Calculations on a surface Rh atom (bonded to 9 Rh, and to Cl and Si of the adsorbate; 0.1 Å above the adsorbate-free surface's top heavy atom) beside reacted SiHCl3 (split into Cl2Si (on Rh), H (on Rh) and Cl (on Rh)) on clean Rh(111) (areal coverage of 1.01 per square nanometer) with r²SCAN+rVV10 (remark: other products may be lower) yield a smallest bond length d(Rh–Rh) of 2.65 Å, a longest Rh–Rh bond length of 2.76 Å, a Rh(surface)-Cl(adsorbate) bond distance of 2.52 Å and a Rh(surface)-Si(adsorbate) bond distance of 2.78 Å.